With transition-state theory on ωB97M-V//r²SCAN+rVV10, we obtain for the reaction [C4H12NSi]* + CoCp(CO)2 → [C4H12NSi]Co(C5H5)(CO)* + CO (CoCp(CO)2 = dicarbonyl(cyclopentadienyl)cobalt) at a full inhibitor layer of bis(dimethylamino)dimethylsilane (bound by SiMe2(NMe2)2 + H* → SiC4H12N* + C2H7N; 2.1 per nm²), less one molecule per cell, on amorphous SiO$_2$ with 4.1 OH/nm² (1.45 nm² cell, gas at 10 Pa) (remark: not checked against measurements; its electronic state is in doubt; one patch of a glass that a learned potential made; the reference layer relaxed to a lower form; the slab has a lower form; with estimated vibrations) an Arrhenius activation energy for reaction from the adsorbed state (250 °C) of 1.52 eV, a log10 k$_{fwd}$ (k$_{fwd}$ in s⁻¹, adsorbed reactant) at 250 °C of -1.8, a log10 of the back-reaction rate constant in s⁻¹ at 250 °C of 10.0 and a log10 of the probability of reaction per gas-surface collision at 250 °C of -13.2.
Calculations on the reaction O-H* + Hf(OiPr)4 → O-Hf(OiPr)3* + iPrOH (Hf(OiPr)4 = tetraisopropoxohafnium) on TiN(111), with a full layer of O in the places of the next N, and H on one O in three (1.62 nm² cell) with r²SCAN+rVV10 (remark: this method missed its lab check on barriers; a lower path may exist) yield an activation barrier from the adsorbed state of 0.11 eV and an E$_{TS}$ relative to the separated reactants of -2.75 eV.
Calculations on the reaction [C4H9S]* + ZnEt2 → Et* + [C4H9S]ZnEt (ZnEt2 = diethylzinc) at a full inhibitor layer of butanethiol (bound by BuSH + OH* → C4H9S* + H2O; 3.3 per nm²), less one molecule per cell, on amorphous HfO2 with 6.7 OH per nm² (1.19 nm² cell, gas at 10 Pa) with transition-state theory on rev-vdW-DF2//r²SCAN+rVV10 (remark: not checked against measurements; one patch of a glass that a learned potential made; with estimated vibrations) yield a log10 k$_{fwd}$ (k$_{fwd}$ in s⁻¹, adsorbed reactant) at 250 °C of 3.5.
Calculations on the reaction RuO4 → RuO3* + O* at a full inhibitor layer of butanoic acid (bound by nPrCOOH → C4H7O2* + ½ H2; 6.3 per nm²), less one molecule per cell, on bare ruthenium(0001) (1.57 nm² cell) with r²SCAN+rVV10 (remark: not checked against measurements; the inhibitors move aside, over an unknown barrier) yield a reaction energy to the adsorbed products, relative to the separated reactants of -5.31 eV.